First-principles data

[DFT-LDA] Zn3MnTe4 in P-42m: highest spin moment of any atom = 4.553 μB
[r2SCAN meta-GGA] CuNi2TeO6 in R3 (remark: doubtful): highest spin moment of any atom = 1.654 μB